Calculated properties

Within r2SCAN, P replacing Si (P$_{Si}$) in tetragonal moly disilicide (MoSi$_{2}$) (I4/mmm) (remark: not checked against measurements) is found to have a formation energy above that of the most favorable P site, at the Mo-rich extreme where the formation energy of a native defect falls to zero of 0.00 eV, a formation energy above that of the most favorable P site, at the Si-rich extreme where the formation energy of a native defect falls to zero of 0.00 eV and an E$_{f}$ − E$_{f}$,min for P sites at mid-range chemical potentials of 0.00 eV.

P on Si's site in NiSi (Pnma) was studied in PBEsol (remark: not checked against measurements), where its formation energy above that of the most favorable P site, at the Ni-rich extreme where the formation energy of a native defect falls to zero equals 0.00 eV, its formation energy above that of the most favorable P site, at the Si-rich extreme where the formation energy of a native defect falls to zero equals 0.00 eV and its E$_{f}$ − E$_{f}$,min for P sites at mid-range chemical potentials equals 0.00 eV.

P on Si's site in TaSi2 (P6222) was studied in RPBE (remark: not checked against measurements), where its formation energy above that of the most favorable P site, at the Ta-rich extreme where the formation energy of a native defect falls to zero equals 0.00 eV, its formation energy above that of the most favorable P site, at the Si-rich extreme where the formation energy of a native defect falls to zero equals 0.00 eV and its E$_{f}$ − E$_{f}$,min for P sites at mid-range chemical potentials equals 0.00 eV.

Within r2SCAN, P replacing Si (P$_{Si}$) in orthorhombic titanium monosilicide (TiSi) (Pnma) (remark: not checked against measurements) is found to have a formation energy above that of the most favorable P site, at the Ti-rich extreme where the formation energy of a native defect falls to zero of 0.00 eV, a formation energy above that of the most favorable P site, at the Si-rich extreme where the formation energy of a native defect falls to zero of 0.03 eV and an E$_{f}$ − E$_{f}$,min for P sites at mid-range chemical potentials of 0.00 eV.